- nitrided SiO2/4H-SiC(11-20), C dangling bond (backed by three Si) (charge 0; spin moment 1 μB; 0.8 Å into the 4H-SiC from the interface; nearest its centre are C at 0.0 Å, Si at 1.8 Å and Si at 1.9 Å) in a stack: PBEsol on HSE06 geometries (remark: atoms' shifts narrowly missed their lab check; one small model of the interface) defect-induced initial-state C 1s core-level shift for one atom 0.0 Å from the defect center 0.49 eV, defect-induced initial-state Si 2p core-level shift for one atom 1.8 Å from the defect center -0.05 eV, mean initial-state Si 2p core-electron binding energy shift (ΔCEBE) induced by the defect on 2 atoms lying 1.9 Å from its centre -0.04 eV, defect-induced initial-state O 1s core-level shift for one atom 2.8 Å from the defect center -0.02 eV, mean initial-state C 1s core-electron binding energy shift (ΔCEBE) induced by the defect on 3 atoms lying 2.9 Å from its centre 0.06 eV, defect-induced initial-state N 1s core-level shift for one atom 3.0 Å from the defect center -0.01 eV